Calculated properties

Q: What does r2SCAN+rVV10 give for HF(ads) on the clean (001) surface of tetragonal W2N isotypic with β-Mo2N (adsorbed as the whole molecule, 0.68 per square nanometre) (remark: the surface is metastable, as it has a lower form; at best metastable, as a reacted form is lower in r2SCAN+rVV10)?
A: The shortest F(adsorbate)-W(surface) bond length is 2.32 Å and the maximum change in F–H bond length upon adsorption is 0.048 Å.